Simulation summary

At the transition-state theory on rev-vdW-DF2//r2SCAN+rVV10 (no better than guessing on published processes) level, the initial uptake of MoCl5 after the inhibitor tris(dimethylamino)(methyl)silane (100 Pa; a layer with a one-molecule gap in each cell wherever it stays) on bare Mo(110) versus amorphous Si3N4 with 4.3 NH2 and 4.3 NH per nm² (precursor at 10 Pa) (remark: this method missed its lab check on sticking probabilities; first steps on ideal surfaces, not a film's selectivity; one patch of a glass that a learned potential made; the slab has a lower form; this approach missed its lab check on selectivity; uptake on Mo(110) may be too high; uptake on Si3N4 may be too high) shows a log10(R_Mo(110)/R_Si<sub>3</sub>N<sub>4</sub>) for uptake at 250 °C of 0.0 and a log10(R_Mo(110)/R_Si<sub>3</sub>N<sub>4</sub>) for uptake at 400 °C of 0.5.